Computed values

* Pnma MoO3(100)/P6_3mc GaN(11-20) heterostructure: r²SCAN+rVV10 with HSE06 band edges valence band offset ΔEv (positive if lower in GaN) -1.85 eV, conduction band offset ΔEc (positive if lower in GaN) -1.84 eV
* I-42d AgInSe2(110)/F-43m GaSb(110) heterostructure: HSE (remark: not checked against measurements) valence band offset ΔEv (positive if lower in GaSb) -1.11 eV, conduction band offset ΔEc (positive if lower in GaSb) -0.87 eV